{"formula": "wurtzite GaN", "sg": "P63mc, No. 186", "case": "H_i–Mn_Ga pair, charge +1, spin 2, about Cs symmetry, nucleus: Ga with 4 N at 1.93 to 1.95 Å, 3.32 Å from the atom with the most spin, mean of 2 alike", "xc": "hybrid DFT (HSE06)", "remark": "the isotropic part lacks core polarization", "principal ⁶⁹Ga hyperfine value (smallest in size) [MHz]": 16.4, "principal ⁶⁹Ga hyperfine value (middle in size) [MHz]": 16.9, "principal ⁶⁹Ga hyperfine value (largest in size) [MHz]": 20.4}